First-principles data

| Crystal | Space group | Functional | Hill shear modulus [GPa] | Aggregate Young's modulus Y (VRH) [GPa] | Stiffness matrix element C11 [GPa] | Stiffness matrix element C12 [GPa] | Stiffness matrix element C13 [GPa] | Stiffness matrix element C33 [GPa] |
|---|---|---|---|---|---|---|---|---|
| V$_{3}$Ta$_{2}$NbC$_{6}$ | No. 164 | PET-OMAD-S (machine-learned potential) | 164.7 | 416.1 | 505.8 | 173.2 | 203.4 | 462.4 |